Pd2RhAl [P4/mmm] | DFT-PBEsol | density of states within about 0.2 eV of the Fermi energy 0.922 states/eV per atom | mean magnitude of the group velocity on the Fermi surface 3.832 10⁵ m/s | G_VRH 73.71 GPa | modulus of elasticity (Hill average) 197.8 GPa | second-order elastic constant C11 258.6 GPa | second-order elastic constant C12 194.1 GPa
FeCo4Ni [P3m1] | AM05 | density of states within about 0.2 eV of the Fermi energy 1.093 states/eV per atom | spin polarisation in the vicinity of the Fermi level -66.50 % | highest spin moment of any atom 2.404 Bohr magnetons
SnGe4C [I-4m2], at p = 3 GPa | WC | density of states within about 0.2 eV of the Fermi energy 0.245 states/eV per atom
ZrNbAs [P4/nmm] | DFT-r2SCAN | density of states within about 0.2 eV of the Fermi energy 0.575 states/eV per atom | Drude plasma energy ħω_p averaged over directions 4.145 eV | bare in-plane plasma frequency ωp,ab 4.423 eV | Drude plasma energy ħω_p along the c axis 3.523 eV | direction-averaged resistivity scaling figure of merit (ρ0λ) 14.68 10⁻¹⁶ Ω m² | basal-plane ρλ 13.63 10⁻¹⁶ Ω m²
TaNb3CN [Imm2] | DFT-HSE06 | density of states within about 0.2 eV of the Fermi energy 0.615 states/eV per atom
PtCoO2 delafossite, shear strain of +3% between the [1-100] and [11-20] directions | DFT-r2SCAN | density of states within about 0.2 eV of the Fermi energy 0.117 states/eV per atom | Drude plasma energy ħω_p averaged over directions 4.820 eV | direction-averaged resistivity scaling figure of merit (ρ0λ) 22.34 10⁻¹⁶ Ω m² | elastic strain energy 3.075 meV/atom | shear stress τ 3.294 GPa
V2Pt3 [I4/mmm] | DFT-HSE06 | density of states within about 0.2 eV of the Fermi energy 0.448 states/eV per atom | G_VRH 130.9 GPa | modulus of elasticity (Hill average) 338.1 GPa | second-order elastic constant C11 575.1 GPa | second-order elastic constant C12 103.1 GPa | second-order elastic constant C13 161.1 GPa
YAg3P [P4mm] | DFT-r2SCAN | density of states within about 0.2 eV of the Fermi energy 0.346 states/eV per atom | Drude plasma energy ħω_p averaged over directions 4.537 eV | bare in-plane plasma frequency ωp,ab 4.468 eV | Drude plasma energy ħω_p along the c axis 4.671 eV | direction-averaged resistivity scaling figure of merit (ρ0λ) 17.34 10⁻¹⁶ Ω m² | basal-plane ρλ 16.46 10⁻¹⁶ Ω m²